Computed values

According to r²SCAN, LiZnNO4 (space group I-4) has a volume of 10.4 Å³/atom.